At the r²SCAN+rVV10 level, CsCaBiCl6 (P312) shows a band centre from the valence band top (filled shells, Cl 3p) of -1.43 eV.
According to r²SCAN+rVV10, CsRbSiTeSeS (C2/m) has a band centre from the valence band top (filled shells, S 3p) of -3.25 eV.
At the r²SCAN+rVV10 level, Sb2SeS2 (C2/m) shows a band centre from the valence band top (filled shells, S 3p) of -2.78 eV.
According to r²SCAN+rVV10, Cs2NaGaCl6 (P-3m1) has a band centre from the valence band top (filled shells, Cl 3p) of -1.16 eV.
According to r²SCAN+rVV10, BiCdSe2Cl (C2/m) has a band centre from the valence band top (filled shells, Se 4p) of -2.12 eV, an electrons per atom (filled shells, Cl 3p) of 5.7 and a band centre from the valence band top (filled shells, Cl 3p) of -2.53 eV.
At the r²SCAN+rVV10 level, Cs2BaThSe4 (P2/m) shows a band centre from the valence band top (filled shells, Th 5f) of -0.78 eV, an electrons per atom (filled shells, Se 4p) of 5.0 and a band centre from the valence band top (filled shells, Se 4p) of -1.15 eV.
At the r²SCAN+U+rVV10 level, TlCuMnCl5 (C2/c) shows a band centre from the valence band top (filled shells, Mn 3d) of -3.38 eV, an electrons per atom (filled shells, Cl 3p) of 5.5 and a band centre from the valence band top (filled shells, Cl 3p) of -2.75 eV.
At the r²SCAN+rVV10 level, NaAgSnSe3 (P21/m) shows a band centre from the valence band top (filled shells, Se 4p) of -2.58 eV.
At the r²SCAN+rVV10 level, Na2Sc2UTe6 (C2/m) shows a band centre from the valence band top (filled shells, Te 5s) of -10.49 eV, an electrons per atom (filled shells, Te 5p) of 4.6 and a band centre from the valence band top (filled shells, Te 5p) of -2.07 eV.
According to r²SCAN+U+rVV10, MnIn2SnI6 (R3) has a band centre from the valence band top (filled shells, Sn 5s) of -5.52 eV, an electrons per atom (filled shells, Sn 5p) of 1.7, an electrons per atom (filled shells, I 5p) of 5.3 and a band centre from the valence band top (filled shells, I 5p) of -2.08 eV.
At the r2SCAN level, Tl2CrTi2S6 (P-1) shows a band centre from the valence band top (filled shells, Ti 3d) of -3.18 eV, an electrons per atom (filled shells, S 3p) of 4.7 and a band centre from the valence band top (filled shells, S 3p) of -3.47 eV.
According to r²SCAN+rVV10, K2PbHgBr6 (R3) has a band centre from the valence band top (filled shells, Hg 5d) of -5.93 eV, an electrons per atom (filled shells, Br 4p) of 5.6 and a band centre from the valence band top (filled shells, Br 4p) of -1.74 eV.
According to r²SCAN+rVV10, Sr2GeTe4 (Ama2) has a band centre from the valence band top (filled shells, Te 5p) of -1.66 eV.
At the r²SCAN+rVV10 level, NaCrGeS3 (P21/m) shows a band centre from the valence band top (filled shells, S 3p) of -3.30 eV.
According to r²SCAN+rVV10, Cs2AgNbSe4 (Fddd) has a band centre from the valence band top (filled shells, Se 4p) of -1.80 eV.
According to r²SCAN+rVV10, NiCoP2S6 (C2) has a band centre from the valence band top (filled shells, S 3p) of -3.24 eV.
At the r²SCAN+rVV10 level, HgIn2Ga2Cl6 (P-1) shows a band centre from the valence band top (filled shells, Ga 4s) of -6.97 eV, an electrons per atom (filled shells, Ga 4p) of 1.6, an electrons per atom (filled shells, Cl 3p) of 5.4 and a band centre from the valence band top (filled shells, Cl 3p) of -2.99 eV.
At the r²SCAN+rVV10 level, RbLiLa2Te4 (Cmcm) shows a band centre from the valence band top (filled shells, Te 5s) of -9.69 eV, an electrons per atom (filled shells, Te 5p) of 4.8 and a band centre from the valence band top (filled shells, Te 5p) of -1.30 eV.
At the r²SCAN+rVV10 level, Sr2SnBiP (P21/m) shows a band centre from the valence band top (filled shells, Bi 6p) of -1.88 eV, an electrons per atom (filled shells, P 3p) of 4.6 and a band centre from the valence band top (filled shells, P 3p) of -1.93 eV.
According to r²SCAN+rVV10, KBa2AcS4 (P2/m) has a band centre from the valence band top (filled shells, Ac 5f) of -2.12 eV, an electrons per atom (filled shells, S 3p) of 5.2 and a band centre from the valence band top (filled shells, S 3p) of -1.15 eV.
According to r²SCAN+rVV10, Rb2Tl2HgBr6 (C2/m) has a band centre from the valence band top (filled shells, Hg 5d) of -5.75 eV, an electrons per atom (filled shells, Br 4p) of 5.6 and a band centre from the valence band top (filled shells, Br 4p) of -1.60 eV.
According to r2SCAN, KCuNpS3 (Cmcm) has a band centre from the valence band top (filled shells, Np 5f) of -0.77 eV, an electrons per atom (filled shells, S 3p) of 4.7 and a band centre from the valence band top (filled shells, S 3p) of -2.69 eV.
At the r²SCAN+rVV10 level, K3Na2SnP3 (Cmce) shows a band centre from the valence band top (filled shells, P 3p) of -1.14 eV.
At the r2SCAN level, K3(B12H12)I (R-3m) shows a band centre from the valence band top (filled shells, I 5p) of -0.25 eV.
At the r²SCAN+rVV10 level, Tl3AgTe2 (P21/c) shows a band centre from the valence band top (filled shells, Te 5s) of -10.67 eV, an electrons per atom (filled shells, Te 5p) of 4.4 and a band centre from the valence band top (filled shells, Te 5p) of -2.00 eV.
According to r²SCAN+U+rVV10, RbTl2MnBr6 (P1) has a band centre from the valence band top (filled shells, Mn 3d) of -4.00 eV, an electrons per atom (filled shells, Br 4p) of 5.4 and a band centre from the valence band top (filled shells, Br 4p) of -1.80 eV.
At the r²SCAN+U level, double perovskite Cs2NaCeCl6 shows a band centre from the valence band top (filled shells, Cl 3p) of -3.08 eV.
According to r²SCAN+rVV10, RbTlMgCl6 (P312) has a band centre from the valence band top (filled shells, Cl 3p) of -1.05 eV.
According to r²SCAN+rVV10, Tl3PmDy2S6 (C2/m) has a band centre from the valence band top (filled shells, S 3p) of -2.57 eV.
According to r2SCAN, La3CuGeS7 (P63) has a band centre from the valence band top (filled shells, Ge 4s) of -10.21 eV, an electrons per atom (filled shells, Ge 4p) of 2.2, an electrons per atom (filled shells, S 3p) of 4.7 and a band centre from the valence band top (filled shells, S 3p) of -2.41 eV.
According to r2SCAN, Tl2Ni3PtS6 (P-3m1) has a band centre from the valence band top (filled shells, Pt 5d) of -3.90 eV, an electrons per atom (filled shells, S 3p) of 4.5 and a band centre from the valence band top (filled shells, S 3p) of -3.52 eV.
According to r²SCAN+rVV10, CdGa2SnAs4 (I-42m) has a band centre from the valence band top (filled shells, Sn 5s) of -8.01 eV, an electrons per atom (filled shells, Sn 5p) of 2.2, an electrons per atom (filled shells, As 4s) of 1.6, a band centre from the valence band top (filled shells, As 4s) of -10.95 eV, an electrons per atom (filled shells, As 4p) of 3.8 and a band centre from the valence band top (filled shells, As 4p) of -2.85 eV.